Computed values

monoclinic ZrO$_2$ [#14], zirconium-site lanthanum neighboring a vacancy on the oxygen sublattice (La$_{Zr}$–V$_{O}$), charge -2, spin 1/2, on the O site with 3 Zr at a mean 2.09 Å, about C1 symmetry, nucleus: Zr with 6 O at 2.16 to 2.46 Å, with the most spin; r2SCAN on HSE06 geometries (remark: hardly checked against measurements for such a metal; the orbital term is left out, and may be large; the isotropic part lacks core polarization; in a test radical the isotropic part was over 25% off the all-electron value); ⁹¹Zr anisotropic hyperfine coupling constant b (A∥ = a + 2b): 11.0 MHz